Simulation summary

Sc4RuCu2Ga (R-3m, No. 166) by PBEsol → elastic stiffness c33 198.3 GPa, elastic stiffness c44 46.54 GPa, Poisson's ratio (Hill) 0.299, polycrystalline P-wave velocity 5.431 km s⁻¹, vt (polycrystal) 2.909 km s⁻¹, Debye temperature ΘD from the average sound velocity 377.7 K
Sc4ZrCu5 (P4/mmm, No. 123) by PBEsol → elastic stiffness c33 146.0 GPa, elastic stiffness c44 49.73 GPa, Poisson's ratio (Hill) 0.329, polycrystalline P-wave velocity 5.137 km s⁻¹, vt (polycrystal) 2.593 km s⁻¹, Debye temperature ΘD from the average sound velocity 339.4 K
BaSr8Ca4 (I4/m) by PBEsol → elastic stiffness c33 16.86 GPa, elastic stiffness c44 12.03 GPa, Poisson's ratio (Hill) 0.293, polycrystalline P-wave velocity 2.912 km s⁻¹, vt (polycrystal) 1.575 km s⁻¹, Debye temperature ΘD from the average sound velocity 143.2 K
MgSnCoF6 (P312, No. 149) by PBEsol → elastic stiffness c33 82.77 GPa, elastic stiffness c44 33.76 GPa, maximum local spin moment 2.610 μB, Poisson's ratio (Hill) 0.351, polycrystalline P-wave velocity 5.065 km s⁻¹, vt (polycrystal) 2.429 km s⁻¹
MgZr2As2 (P4/mbm, No. 127) by PBEsol → elastic stiffness c33 222.9 GPa, elastic stiffness c44 83.96 GPa, Poisson's ratio (Hill) 0.296
Hf2TaGe2 (P4/mbm, No. 127) by PBEsol → elastic stiffness c33 238.0 GPa, elastic stiffness c44 124.1 GPa, Poisson's ratio (Hill) 0.245, polycrystalline P-wave velocity 4.875 km s⁻¹, vt (polycrystal) 2.834 km s⁻¹, Debye temperature ΘD from the average sound velocity 359.9 K
Ca2RhZn3 (P63/mmc, No. 194) by PBEsol → elastic stiffness c33 130.6 GPa, elastic stiffness c44 40.10 GPa, Poisson's ratio (Hill) 0.311, polycrystalline P-wave velocity 4.405 km s⁻¹, vt (polycrystal) 2.308 km s⁻¹, Debye temperature ΘD from the average sound velocity 292.2 K
Al2PBi (I-42d, No. 122) by PBEsol → elastic stiffness c33 89.47 GPa, elastic stiffness c44 43.52 GPa, Poisson's ratio (Hill) 0.276, polycrystalline P-wave velocity 4.689 km s⁻¹, vt (polycrystal) 2.606 km s⁻¹, Debye temperature ΘD from the average sound velocity 294.0 K